Computed values

With DFT-r2SCAN, we obtain for Be at the Ti position in TiAl3 (space group I4/mmm, no. 139) (remark: not checked against measurements) a solution energy of Be relative to bulk Be and bulk Ti of 3.14 eV.